Simulation summary

- 4H-SiC in P63mc, N on C's site next to interstitial F, 4H polytype, charge +1, spin 1/2, on the quasi-cubic site of C, about Cs symmetry, nucleus: C with 4 Si at 1.87 to 1.89 Å, 4.31 Å from the atom with the most spin: PBEsol on HSE06 geometries (remark: this charge is never the stable one) ¹³C Fermi contact term a 4.53 MHz, dipolar ¹³C hyperfine coupling constant T (A∥ = a_iso + 2T) 0.20 MHz, spin density integrated over the atom's Voronoi cell 0.001 electrons